Computed values

## SiH4 + HI → SiH3I + H2 (gas-phase protonolysis)
PW6B95-D3(BJ)//ωB97X-D3(BJ) results
reaction enthalpy ΔHr (298 K): -64.8 kJ mol⁻¹

## dissociation of GaF(OH)2 into Ga(OH)2 and F in the gas phase
r2SCAN-D4//ωB97X-D3(BJ) results
remark: not checked against measurements
bond strength (BDE, 0 K): 5.23 eV

## cubic Rh (Fm-3m, no. 225), 1/6[11-2](111) slip
LDA on r2SCAN geometries results
remark: not checked against measurements
unstable stacking energy, atoms relaxed only perpendicular to the fault plane: 551 mJ/m²
generalised stacking fault energy at complete slip, with relaxation restricted to the normal direction: 234 mJ/m²

## gas-phase reaction PhEt → cyclo[C(CHCH3)CHCHCHCHCH] + H, PhEt: ethylbenzene
RPBE//PBE0-D3(BJ) results
remark: not checked against measurements
heat of reaction, ΔH, at 298 K: 333.2 kJ mol⁻¹

## bare Ru(0001), reaction [I]* + Ru(EtCp)2 → EtCp* + [I]Ru(EtCp) (Ru(EtCp)2 = bis(ethylcyclopentadienyl)ruthenium) at a full inhibitor layer of iodoethane (bound by EtI → C2H4* + I* + ½ H2; 2.5 per nm²), 1.57 nm² cell, gas at 10 Pa
transition-state theory on rev-vdW-DF2//r2SCAN+rVV10 results
remark: not checked against measurements; from a constrained structure, not a true saddle; with estimated vibrations
log10(net TOF / s⁻¹) at 150 °C, without competing reactions: -34.9
log10(net TOF / s⁻¹) at 250 °C, without competing reactions: -27.7
log10(net TOF / s⁻¹) at 350 °C, without competing reactions: -22.8

## amorphous multicomponent oxide with In, Ga and Zn cations in a mole ratio of 1:3:2, In atom (neighbours O at 2.05, 2.09, 2.10 and 2.16 Å; nearest metal Ga at 3.17 Å; 2.1 Å from the defect) at an O vacancy (charge +2; the missing O was bonded to 2 In, 1 Ga and 1 Zn; nearest metals In at 2.1 Å, Ga at 2.2 Å, Zn at 2.5 Å, Zn at 3.6 Å and In at 3.6 Å)
HSE06 ΔSCF on r2SCAN geometries results
remark: not checked against measurements; a learned potential made the glass; without the cell's charged background, about 0.2 eV higher per unit of positive charge
XPS chemical shift ΔEb of the In 3d level relative to its mean in the defect-free film: 0.36 eV

## surface reaction SiCl3CH3_ads → SiCl2CH3_ads + Cl_ads on NiSi(111), Ni/Si termination
harmonic transition-state theory on RPBE//rev-vdW-DF2 results
remark: the reactant is unbound in this method, so this means little
log10 of the rate constant of the forward reaction in s⁻¹ at 200 °C: 2.4
log10 of the rate constant of the forward reaction in s⁻¹ at 300 °C: 4.1
log10 of the rate constant of the forward reaction in s⁻¹ at 400 °C: 5.3

## the gas-phase reaction BCl3 → BCl2 + Cl
ωB97M-V//PBE0-D3(BJ) results
remark: not checked against measurements
enthalpy of bond dissociation at 298 K: 503.8 kJ mol⁻¹
reaction free energy at 298 K and 1 bar: 460 kJ mol⁻¹
reaction free energy at 500 K and 1 bar: 431 kJ mol⁻¹
reaction free energy at 700 K and 1 bar: 401 kJ mol⁻¹